DFT results

r2SCAN+rVV10 gives Ta$_2$RuNiSi$_2$ (space group R3m, No. 160) a theoretical E$_g$^dir of 0.889 eV. PBEsol+DMFT gives FeCo$_3$Ni$_2$ (space group C2/m, No. 12) a maximum long-time d-shell magnetic moment in the paramagnetic phase of 2.049 Bohr magnetons and a maximum instantaneous local moment of a d shell of 2.496 Bohr magnetons. hybrid DFT (HSE06) gives the (101) surface plane of Ba$_3$Mg$_2$ (space group P4/mmm, No. 123) (12.6-Å-thick slab) a WF of 2.7 eV. hybrid DFT (HSE06) gives a (110)-oriented film of Ru$_3$PtGeSi$_3$ (thickness ≈ 11 Å, Pb substituted for the outermost Si) a theoretical VBM–CBM gap of 0.0 eV. r2SCAN+SOC gives Zr-site Sb (Sb$_{\mathrm{Zr}}$) (6-fold site) in hexagonal zirconium(II) oxide (space group P$\bar{6}$2m, No. 189) (Sb doping level: 5.56%) a near-Fermi-level density of states (DOS, window half-width ≈ 0.4 eV) of 0.108 states/eV per atom. DFT (PBEsol) predicts that a neutral O vacancy defect (Vac$_{\mathrm{O}}$) (next to 3 Cd and 1 Cu) in CuCd$_6$InO$_8$ (space group P$\bar{4}$2m, No. 111) (32-atom host supercell) has a mean radial displacement of the defect's first coordination shell (positive outward) of -0.306 Å and a largest displacement magnitude among host-lattice atoms of 0.338 Å. BEEF-vdW gives ZrCoNiZn (space group I$\bar{4}$m2, No. 119) (remark: doubtful: the cells may differ in a second way, such as a distortion that only some of them made, so their differences needn't come from the stated change) a near-Fermi-level density of states (DOS, window half-width ≈ 0.4 eV) of 0.728 states/eV per atom. SOGGA predicts that ErCu₂Si₂ (space group No. 139) has a near-Fermi-level density of states (DOS, window half-width ≈ 0.2 eV) of 2.257 states/eV per atom, a spin polarization near the Fermi level of -88.25 % and a maximum local spin moment of 2.521 Bohr magnetons. GW (G0W0@HSE06) predicts that Ti-site Bi (Bi$_{\mathrm{Ti}}$) in NiCr$_2$TiO$_6$ (space group R3, No. 146) (substitution level 1/4) has a theoretical ε(lowest unoccupied) − ε(highest occupied) of 2.293 eV. DFT (r2SCAN) predicts that the (110) surface plane of Ti$_3$MoPt (space group Cmcm, No. 63) (8.5-Å-thick slab) has a WF of 4.0 eV. DFT (r2SCAN) predicts that Pt-site Sb (Sb$_{\mathrm{Pt}}$) in CaPtF$_6$ (calcium hexafluoroplatinate(IV)) (space group R$\bar{3}$, No. 148) (substitution level 1/4) has a lattice parameter along the a axis of 5.285 Å, a cell parameter along the c axis of 15.00 Å, a ⟨d⟩ from the doped site to its 6 NNs of 2.031 Å and a lattice volume change on a per-atom basis of 3.290 %. DFT (r2SCAN) gives neutral Pb on the Se site (Pb$_{\mathrm{Se}}$) (site 1 of 2) in Pb$_5$Se$_3$Te$_2$ (space group Immm, No. 71) (30-atom host supercell) a mean radial displacement of the defect's first coordination shell (positive outward) of 0.060 Å and a largest displacement magnitude among host-lattice atoms of 0.198 Å. DFT (r2SCAN) gives the (11$\bar{2}$0) surface plane of Mg$_2$SeTe (space group R3m, No. 160) (10.9-Å-thick slab) an electron affinity (EA) of 3.1 eV. optPBE-vdW predicts that In$_2$Ta$_2$CO$_7$ (space group P1, No. 1) (pair in the middle configuration) (remark: doubtful: it includes the strain energy of another functional's geometry) has a pairwise interaction energy ΔE$_{int}$ (positive = repulsive) of -0.248 eV. r2SCAN+D3(BJ) gives Cl substituting for S (site 1 of 4) in Zr2TiVS8 (space group P-3m1) (1 in 24) (remark: doubtful: the cells may differ in a second way, such as a distortion that only some of them made, so their differences needn't come from the stated change) a maximum local spin moment of 1.290 Bohr magnetons. DFT (PBEsol) gives Pb-site Al (Al$_{\mathrm{Pb}}$) (next to 1 Se and 5 Te) in Pb$_4$SeTe$_3$ (space group P$\bar{1}$, No. 2) (substitution level 1/16) a substitutional energy of 0.7 eV. r2SCAN+SOC gives Hf-site Ta (Ta$_{\mathrm{Hf}}$) in HfTiGe (space group P31m, No. 157) (substitution level 1/9) (remark: doubtful: it includes the strain energy of another functional's geometry) a substitutional energy of 0.6 eV. HISS gives La$_5$ZnPb$_3$ (space group P6$_3$/mcm, No. 193) an average volume per atom of 32 Å3/atom. mBEEF predicts that NaAlPo2 (space group I4/mcm) (remark: doubtful: it includes the strain energy of another functional's geometry) has a formation energy of -0.5 eV/atom. optB88-vdW gives Ti4RhAg (space group P4/mmm) (remark: doubtful: it includes the strain energy of another functional's geometry) a formation energy of -0.4 eV/atom. DFT (PBEsol) predicts that the (100) surface plane of Co$_2$N (dicobalt nitride) (space group Pnnm, No. 58) (4.2-Å-thick slab) has a surface energy per unit area of 2.3 J m⁻². hybrid DFT (HSE06) predicts that Ga-site Zn (Zn$_{\mathrm{Ga}}$) (next to 2 N) in Ga$_4$NAs$_3$ (space group Amm2, No. 38) (substitution level 1/16) has a near-Fermi-level density of states (DOS, window half-width ≈ 0.4 eV) of 0.141 states/eV per atom. DFT (r2SCAN) gives the (0001) surface plane of WNi$_3$ (space group P6$_3$/mmc, No. 194) (6.3-Å-thick slab) a surface energy per unit area of 2.4 J m⁻². DFT (r2SCAN) predicts that Ir-site Pt (Pt$_{\mathrm{Ir}}$) (next to 12 Ir) in CrIr$_7$ (space group Fm$\bar{3}$m, No. 225) (substitution level 1/28) (remark: doubtful) has a net μ$_{spin}$ per cell of 8.303 Bohr magnetons.